Calculated properties

| compound | space group | theory | average volume per atom [Å³ per atom] |
|---|---|---|---|
| As4AuZr2 | P-4m2 | HSE12s+SOC | 19.3 |
| ordered Ba0.5Ca0.5Au | P4/mmm | HSE12s+SOC | 28.0 |
| AgAuPd2Si4Sr2 | C222 | r²SCAN+rVV10 | 19.0 |
| Al4Cu2Rh | R-3m | hybrid DFT (HSE06) | 14.4 |